Compound & System & Functional & Remark & Result \\
\hline
Ta at the Σ11 (332)[1-10] symmetric tilt grain boundary in fcc Cu & one solute atom per 1.20 nm² & DFT (PBEsol) & only its sign in r2SCAN was checked against measurements & Δ(2γ_int) per solute atom in the Rice-Wang model, solute in the as-cleaved position (negative = embrittling) 0.78 eV \\
Na at the Σ9 symmetric tilt boundary with GB plane (114) and tilt axis [1-10] in bcc Mo & one solute per 0.84 nm² of boundary area & DFT (PBEsol) & only its sign in r2SCAN was checked against measurements & Δ(2γ_int) per solute atom in the Rice-Wang model, solute at its most stable site on either fracture surface (negative = embrittling) -2.67 eV \\